First-principles data

hydroxylated MgO(111) (13.1 bridging OH/nm²), surface Mg atom (bonded to 6 O; 1.1 Å below the surface's top heavy atom; one of 12 alike) | r2SCAN+rVV10 | shortest bond length Mg-O 2.01 Å | longest bond length Mg-O 2.10 Å